{"compound": "Hf2Si2O5N2 in non-crystalline form", "system": "reaction Hf-N + NH3 → Hf-NH2 + H-N of one molecule with one Hf-N bond, at one 2.06 Å bond picked for a low transition state, with the attacked Hf bonded to 3 O and 2 N, and the leaving N to 4 Hf at angles of 94°, 103° and 136° to the bond, with the molecule beside it, before it reacts", "method": "r²SCAN+rVV10", "remark": "a learned potential made the glass", "distance between the attacked Hf and the leaving N [Å]": 2.07, "distance of the molecule's nitrogen atom from the attacked hafnium atom [Å]": 2.29, "d(N_molecule–H_transferred) [Å]": 1.03, "distance between the leaving-group nitrogen and the transferring hydrogen [Å]": 2.94}